First-principles data

Q: What does ωB97X-D3(BJ) give for the product-complex minimum on the gas-phase potential energy surface for the protolysis InCl3 + HBr → InBrCl2 + HCl (singlet)?
A: The scissile In–Cl bond distance is 2.76 Å, the indium-chlorine bond order from Mayer analysis for the bond that the reaction breaks is 0.30, the scissile H–Br bond distance is 2.91 Å, the hydrogen-bromine bond order from Mayer analysis for the bond that the reaction breaks is 0.02, the r(In–Br) for the bond made in the reaction is 2.44 Å and the In-Br Mayer bond order (bond formed by the reaction) is 0.98.

Q: What does ωB97X-D3(BJ) give for the transition state of the gas-phase protolysis InCl2I + HI → InClI2 + HCl (singlet path)?
A: The bond-breaking In···Cl distance is 2.45 Å, the Mayer bond order of the breaking In–Cl bond is 0.67, the bond-breaking H···I distance is 1.78 Å, the Mayer bond order of the breaking H–I bond is 0.63, the r(In–I) for the bond being formed is 2.82 Å and the Mayer bond order of the forming In-I bond is 0.58.